Task: estimate the r2SCAN+rVV10 result for triclinic C<sub>12</sub>H<sub>32</sub>O<sub>22</sub>Yb<sub>2</sub> [P-1].
Answer: bulk over shear modulus 2.27, longitudinal sound speed 3.93 km/s, transverse sound speed 2.07 km/s, mean sound speed 2.31 km/s, Debye temperature 338 K and minimum lattice thermal conductivity 1.1 W/(m K)

Task: estimate the r2SCAN+rVV10 result for Sr3Rh4Bi4 [I-43m] (remark: metallic, and in good metals electrons carry most of the heat).
Answer: bulk over shear modulus 3.54, longitudinal sound speed 3.54 km/s, transverse sound speed 1.60 km/s, mean sound speed 1.81 km/s, Debye temperature 182 K and minimum lattice thermal conductivity 0.43 W/(m K)

Q: What does r2SCAN+U give for triclinic Ca<sub>2</sub>LaMoO<sub>6</sub> [P-1]?
A: The bulk over shear modulus is 2.17, the longitudinal sound speed is 6.59 km/s, the transverse sound speed is 3.52 km/s, the mean sound speed is 3.94 km/s, the Debye temperature is 475 K and the minimum lattice thermal conductivity is 1.2 W/(m K).

Q: What does r2SCAN+U+rVV10 give for CsVCl3 [P63/mmc]?
A: The bulk over shear modulus is 1.92, the longitudinal sound speed is 3.19 km/s, the transverse sound speed is 1.77 km/s, the mean sound speed is 1.97 km/s, the Debye temperature is 196 K and the minimum lattice thermal conductivity is 0.42 W/(m K).

Q: What does r²SCAN give for Sc6SbAs5 [C2/m] (remark: metallic, and in good metals electrons carry most of the heat)?
A: The bulk over shear modulus is 1.56, the longitudinal sound speed is 5.71 km/s, the transverse sound speed is 3.35 km/s, the mean sound speed is 3.72 km/s, the Debye temperature is 399 K and the minimum lattice thermal conductivity is 0.90 W/(m K).

Q: What does r²SCAN give for triclinic K<sub>2</sub>Ca<sub>4</sub>USi<sub>4</sub>O<sub>16</sub> [P-1]?
A: The bulk over shear modulus is 1.97, the longitudinal sound speed is 5.96 km/s, the transverse sound speed is 3.28 km/s, the mean sound speed is 3.65 km/s, the Debye temperature is 446 K and the minimum lattice thermal conductivity is 1.2 W/(m K).

Q: What does r2SCAN+rVV10 give for orthorhombic Ca<sub>2</sub>SnP [Cmcm] (remark: metallic, and in good metals electrons carry most of the heat)?
A: The bulk over shear modulus is 1.89, the longitudinal sound speed is 4.48 km/s, the transverse sound speed is 2.49 km/s, the mean sound speed is 2.78 km/s, the Debye temperature is 272 K and the minimum lattice thermal conductivity is 0.57 W/(m K).

Q: What does r²SCAN give for orthorhombic V<sub>2</sub>NiRh<sub>3</sub> [Cmmm] (remark: metallic, and in good metals electrons carry most of the heat)?
A: The bulk over shear modulus is 2.04, the longitudinal sound speed is 6.36 km/s, the transverse sound speed is 3.46 km/s, the mean sound speed is 3.86 km/s, the Debye temperature is 490 K and the minimum lattice thermal conductivity is 1.3 W/(m K).